DFT results

| compound | space group | system | method | remark | result |
|---|---|---|---|---|---|
| additional molybdenum atom in the amorphous Ta$_{50}$C$_{25}$N$_{25}$ matrix | - | starting positions at the largest voids, after relaxation, mean over sites | PBEsol on r2SCAN geometries | not checked against measurements; a learned potential made the glass; the glass settled further at some sites | heat of solution relative to bulk Mo -0.13 eV |
| hydrogenated amorphous silicon carbonitride (SiCN:H) with 21% H (modelled as Si46N32C26H28) | - | one HF molecule, at one cell's lowest site, centred 2.26 Å from the nearest atom of the undisturbed glass, closest contact H to N 1.64 Å | rev-vdW-DF2 on r2SCAN+rVV10 geometries | not checked against measurements; the glass is a bond-switching model; for the intact gas, which may also react with the glass | dissolution energy (referenced to the free gas, negative if favorable) -0.66 eV |
| interstitial metal atom, Cu, in organosilicate low-k dielectric (SiCOH) with [CH3]/[Si] = 2/3 | - | in charge state +2, E$_F$ = (E$_{VBM}$ + E$_{CBM}$)/2, averaged over the most favourable site per cell | DD-PBE0 on r2SCAN geometries | not checked against measurements; the glass is a bond-switching model | solution energy relative to a free copper atom 0.53 eV |
| cubic ScAl$_3$ | Pm$\bar{3}$m, no. 221 | nickel atom occupying a scandium lattice site (Ni$_{Sc}$) | PBEsol on r2SCAN geometries | not checked against measurements | defect formation energy of dissolved Ni, chemical potentials fixed by bulk Ni and bulk Sc 1.97 eV |
| an extra Rh atom in amorphous SiO2 | - | charge +3, Fermi level at mid-gap, mean over cells' lowest sites | DD-PBE0 on r2SCAN geometries | not checked against measurements; a learned potential made the glass | solution energy relative to a free rhodium atom 4.53 eV |
| additional rhodium atom in the amorphous Ni$_{55}$W$_{45}$ matrix | - | starting positions at the largest voids, after relaxation, mean over sites | RPBE on r2SCAN geometries | not checked against measurements; a learned potential made the glass | heat of solution relative to bulk Rh -0.22 eV |
| low-density amorphous SiO$_2$ | - | one CO2 molecule, most stable location in one simulation box, center-to-nearest-atom distance in undisturbed glass: 2.85 Å, shortest contact: C···O 2.86 Å | r2SCAN+rVV10 | not checked against measurements; the glass is a bond-switching model | dissolution energy (referenced to the free gas, negative if favorable) -0.47 eV; zero-point correction to the dissolution energy 0.02 eV |
| hexagonal WC | #187 | manganese on the carbon site | r2SCAN meta-GGA | not checked against measurements | dissolution energy of Mn with bulk Mn and diamond as reference states 5.68 eV |
| hexagonal MoP | P$\bar{6}$m2, no. 187 | cobalt atom occupying a molybdenum lattice site (Co$_{Mo}$) | PBEsol on r2SCAN geometries | not checked against measurements | defect formation energy of dissolved Co, chemical potentials fixed by bulk Co and bulk Mo 1.53 eV |
| an extra Cu atom in amorphous SrTiO3 | - | charge +1, Fermi level at mid-gap, mean over cells' lowest sites | DD-PBE0 on r2SCAN geometries | not checked against measurements; a learned potential made the glass | solution energy relative to a free copper atom -2.93 eV |
| cubic TiN | Fm$\bar{3}$m, no. 225 | palladium atom occupying a nitrogen lattice site (Pd$_{N}$), Δμ$_i$ ≤ 0 and vacancy E$_f$ ≥ 0 as the only bounds on the rich limits, no limits from other compounds | RPBE on r2SCAN geometries | not checked against measurements | defect formation energy of dissolved Pd, Ti-rich chemical potentials, bulk Pd reference 3.94 eV; defect formation energy of dissolved Pd, N-rich chemical potentials, bulk Pd reference 5.71 eV |
| tetragonal WSi$_2$ | I4/mmm, no. 139 | lanthanum atom occupying a tungsten lattice site (La$_{W}$) | r2SCAN meta-GGA | not checked against measurements; may not be converged with the cell's size | defect formation energy of dissolved La, chemical potentials fixed by bulk La and bulk W 6.61 eV |
| cubic CoSi$_2$ | Fm$\bar{3}$m, no. 225 | germanium at an interstitial site (Ge$_{i}$) | optB86b-vdW on r2SCAN geometries | not checked against measurements; a lower, disordered structure isn't counted; it pushes an atom of Co off its site | heat of solution of Ge from bulk germanium 2.03 eV |
| additional copper atom in the amorphous GeO$_2$ matrix | - | in charge state +2, E$_F$ = (E$_{VBM}$ + E$_{CBM}$)/2, averaged over the most favourable site per cell | r2SCAN meta-GGA | not checked against measurements; a learned potential made the glass | heat of solution relative to bulk Cu 1.17 eV; solution energy relative to a free copper atom -2.73 eV |
| TaN | P-6m2 | Ru on Ta's site, rich limits set by the pure elements or spontaneous vacancies, ignoring other compounds | r2SCAN meta-GGA | not checked against measurements | defect formation energy of dissolved Ru, Ta-rich chemical potentials, bulk Ru reference 3.95 eV; defect formation energy of dissolved Ru, N-rich chemical potentials, bulk Ru reference 1.29 eV |
| cubic TiC | Fm$\bar{3}$m, no. 225 | nickel at an interstitial site (Ni$_{i}$) | optB86b-vdW on r2SCAN geometries | not checked against measurements | heat of solution of Ni from bulk nickel 5.04 eV |
| cubic AlRh | Pm$\bar{3}$m, no. 221 | one Cl atom captured by the Al monovacancy, 8 Rh and 6 Al around Cl, counting Al vacancy formation relative to pure Al, Cl supplied by HCl with loss of H$_2$ | PBEsol on rescaled r2SCAN geometries | not checked against measurements | energy of solution ΔE$_{sol}$ (ZPE not included) 5.24 eV; solution energy including r2SCAN zero-point energy 5.22 eV |
| an extra W atom in amorphous Ti42Si8N50 | - | relaxed from the largest voids, mean over sites | PBEsol on r2SCAN geometries | not checked against measurements; a learned potential made the glass; the glass settled further at some sites | heat of solution relative to bulk W 0.55 eV |
| additional rhodium atom in the amorphous Ru$_{50}$Zr$_{50}$ matrix | - | starting positions at the largest voids, after relaxation, mean over sites | RPBE on r2SCAN geometries | not checked against measurements; a learned potential made the glass | heat of solution relative to bulk Rh -0.72 eV; saddle-point solution energy of the lowest-barrier hop vs. bulk Rh 0.27 eV |
| Si$_{32}$P$_4$O$_{74}$ supercell representing PSG with Si/P = 8 | - | one H2 molecule, most stable location in one simulation box, center-to-nearest-atom distance in undisturbed glass: 3.06 Å, shortest contact: H···O 2.70 Å | r2SCAN on r2SCAN+rVV10 geometries | not checked against measurements; the glass is a bond-switching model | dissolution energy (referenced to the free gas, negative if favorable) -0.04 eV |
| interstitial Na atom in densified a-SiO$_2$ | - | in charge state +1, E$_F$ = (E$_{VBM}$ + E$_{CBM}$)/2, averaged over the most favourable site per cell | HSE06 on r2SCAN geometries | not checked against measurements; the glass is a bond-switching model | solution energy relative to a free sodium atom -3.05 eV |
| an extra Sb atom in porous organosilicate glass (SiCOH) with two methyl groups to three Si | - | charge +2, Fermi level at mid-gap, mean over cells' lowest sites | DD-PBE0 on r2SCAN geometries | not checked against measurements; the glass is a bond-switching model | solution energy relative to a free antimony atom 1.93 eV |
| hexagonal TaSi$_2$ | P6$_2$22, no. 180 | copper atom occupying a tantalum lattice site (Cu$_{Ta}$) | RPBE on r2SCAN geometries | not checked against measurements | defect formation energy of dissolved Cu, chemical potentials fixed by bulk Cu and bulk Ta 2.99 eV |
| amorphous ZrO2 | - | one Ne atom, at one cell's lowest site, centred 2.37 Å from the nearest atom of the undisturbed glass, closest contact Ne to O 2.44 Å | PBE0-D3(BJ) on r2SCAN+rVV10 geometries | not checked against measurements; a learned potential made the glass | dissolution energy (referenced to the free gas, negative if favorable) 0.40 eV |